According to HSE06//r2SCAN+rVV10, the reaction OH(surface) + 1/2 Br2(g) → Br(surface) + 1/2 O2(g) + 1/2 H2(g) on rearranged form of amorphous InGaZnO4 with OH, after replacing 0.9 OH per nm² by Br (1.16 nm² cell) (remark: not checked against measurements; one patch of a glass that a learned potential made) has a mean energy change of the reaction on going from zero to this coverage of 0.95 eV.

According to r2SCAN, an O atom (bonded to 3 Ga; 3.74 Å from the defect) at an O vacancy holding one H (charge +1; as H on metal; the missing O was bonded to 1 Ga and 3 Zn; nearest metals Zn at 1.7 Å, Zn at 1.9 Å, Zn at 2.2 Å, Ga at 2.9 Å and Zn at 2.9 Å) in a-In–Ga–Zn–O with cation ratio In:Ga:Zn = 1:3:6 (remark: not checked against measurements; a learned potential made the glass; without the cell's charged background, about 0.2 eV higher per unit of positive charge; with the core hole its sign may differ) has a ΔEB(O 1s, initial state) with respect to the pristine-film O average of 0.55 eV and an O 1s BE shift (initial state only, same atom, defective minus pristine) of -0.08 eV.